Simulation summary

Within HSE06-D3(BJ)//r2SCAN+rVV10, the reaction Ru(cymene)(chd) → Ru(cymene)* + chd (with further changes of bonds; Ru(cymene)(chd) = (1,3-cyclohexadiene)(p-cymene)ruthenium) on amorphous SiO2 surface bearing 4.1 OH groups per nm² (1.45 nm² cell) (remark: not checked against measurements; one patch of a glass that a learned potential made; the slab has a lower form) is found to have a ΔE_rxn (separated reactants → separated products, surface annealed) of 0.84 eV.
loss of a C atom from CH3NC(C)O* to the Ru(10-11) surface, leaving CH3NCO* + C* was studied in rev-vdW-DF2 (remark: not checked against measurements), where its ΔrE for separately adsorbed species equals -0.66 eV.
the reaction RhCl2* → RhCl* + Cl* on Rh(111) precovered with 15.9 Si per nm² (1.01 nm² cell) was studied in rev-vdW-DF2 (remark: this method puts whole depositions too far uphill; a bond is so stretched that an adsorbate may be little more than its pieces), where its ΔrE for separately adsorbed species equals 0.02 eV.
BHF2(a) → BHF(a) + F(a) on the Mo(321) facet was studied in RPBE//rev-vdW-DF2 (remark: not checked against measurements), where its ΔrE for separately adsorbed species equals -1.00 eV.